Computed values

* Bi2AsS2 (space group C2/m), interstitial H atom: r2SCAN+rVV10 with HSE06 band edges transition level above valence band (+1/0) 0.67 eV, transition level below conduction band (+1/0) 0.00 eV
* ordered Hf0.5Zr0.5O2 (space group P2_1), Y-on-Zr substitution: hybrid DFT (HSE06) transition level above valence band (+1/-1) 0.78 eV, transition level below conduction band (+1/-1) 4.96 eV
* zinc-blende magnesium selenide (space group F-43m), Br-on-Se substitution: r2SCAN+rVV10 with HSE06 band edges transition level above valence band (+1/0) 3.60 eV, transition level below conduction band (+1/0) 0.07 eV
* Si2N2O (space group Cmc21), N on O's site next to interstitial H: DFT (r2SCAN) transition level above valence band (+1/0) -1.22 eV, transition level above valence band (0/-2) 4.79 eV